InGaZnO4 (space group P2/m), missing O atom complexed with a Hf dopant on an In site, with its cations ordered, on the In site with 6 O neighbours at a mean 2.19 Å and the O site with 1 Ga + 3 In neighbours at a mean 2.15 Å, net spin 1 μB at charge +2 and 0 μB at charge +1, in a metastable form at charge +1
functional: HISS
remark: one charge is never the lowest (negative U); the pair isn't bound at some charges; such barriers missed their lab check, and real ones can be far lower
classical activation energy for electron capture at charge +2, from the CC diagram: 0.01 eV
Marcus barrier for electron capture in charge state +2: 0.02 eV
classical hole-capture energy barrier from the crossing of the configuration-coordinate curves, initial charge +1: 0.86 eV
non-radiative hole-capture barrier by Marcus theory, starting from charge state +1: 1.02 eV

H2O adsorbed on non-crystalline SiO2 after drying, with strained, exposed Si atoms and 1.4 free OH per square nanometre, coverage 0.69 per nm², reacted: split into OH (on Si) and H (on O), 1 O-H bond opened
functional: ωB97M-V//r²SCAN+rVV10
remark: the same calculation in r2SCAN+rVV10 missed its lab check; one small patch, and a learned potential made the glass; the surface is metastable, as it has a lower form; other products may be lower
adsorption energy of the reacted state relative to the gas-phase molecule (negative if exothermic): -1.94 eV